Simulation summary

| compound | symmetry | case | functional | site spin magnetisation (Voronoi-cell integration) [electrons] |
|---|---|---|---|---|
| monoclinic HfO2 | P21/c | W on Hf's site next to Y on Hf's site, charge -1, spin 1, about C1 symmetry, nucleus: Hf with 7 O at 2.00 to 2.29 Å, 3.4 Å from the atom with the most spin | DD-PBE0 on HSE06 geometries | 0.012 |